r2SCAN on r2SCAN+rVV10 geometries run on dehydrated amorphous SiO2 with strained, exposed Si sites and 1.4 free OH/nm², Si atom (in C8H11O2Si; bonded to 2 O and C, and to O of the surface) of reacted SiPh(OMe)3 (split into C8H11O2Si (on O) and CH3O (on Si)), surface coverage 0.69 nm⁻² (remark: one small patch, and a learned potential made the glass; the surface is metastable, as it has a lower form; other products may be lower) finished: ground-state Bader charge of Si = 3.12 e, QTAIM charge of Si in the presence of the core hole, including the hole's charge = 3.02 e, screening electrons gained by the adsorbate with the core hole (Bader count, which overstates charge transfer) = 0.19
r2SCAN on r2SCAN+rVV10 geometries run on clean Si(100)-p(2×2) with buckled dimers, surface Si atom (bonded to 3 Si, and to N of the adsorbate; 0.5 Å below the adsorbate-free surface's top heavy atom) beside intact adsorbed MeNH2, surface coverage 0.85 nm⁻² finished: ground-state Bader charge of Si = 0.29 e, QTAIM charge of Si in the presence of the core hole, including the hole's charge = -0.57 e
DFT (r2SCAN) run on 4H-carborundum, substitutional B impurity at the Si site (B(Si)), 4H polytype, charge -1, on the Si site with 4 C at 1.89 to 1.90 Å, atom: Si with 4 C at 1.88 to 1.91 Å, 3.0 Å from the defect finished: ground-state Bader charge of Si = 2.71 e, Si Bader charge variation ΔQ with respect to the perfect lattice = -0.02 e
r2SCAN on r2SCAN+rVV10 geometries run on clean NiSi(010) slab (Miller indices referred to the Pnma cell with b shortest), surface Si atom (bonded to 4 Ni and Si, and to N of the adsorbate; 0.1 Å above the adsorbate-free surface's top heavy atom) beside adsorbed atomic N, surface coverage 0.89 nm⁻² (remark: the thin slab distorts; the surface is metastable, as it has a lower form) finished: ground-state Bader charge of Si = 1.13 e, QTAIM charge of Si in the presence of the core hole, including the hole's charge = 0.44 e
DFT (r2SCAN) run on β-trisilicon tetranitride, C-O pair (C(Si)–O(N)), charge -1, on the N site with 3 Si at 1.73 to 1.74 Å, atom: Si with 1 O at 1.63 Å and 3 N at 1.72 to 1.73 Å, 1.6 Å from the defect finished: ground-state Bader charge of Si = 3.12 e, Si Bader charge variation ΔQ with respect to the perfect lattice = 0.04 e
DFT (r2SCAN) run on titanium(III) nitride in Fm-3m, no. 225, Si(i) diffusion finished: Q_B(Si, TS) from Bader charge analysis = 2.71 e, Si magnetic moment at the saddle point = 0.0 μB, defect relaxation volume in the saddle-point configuration = 19.9 Å^3, nearest silicon-nitrogen distance at the transition state = 1.67 Å, nearest silicon-titanium distance at the transition state = 2.08 Å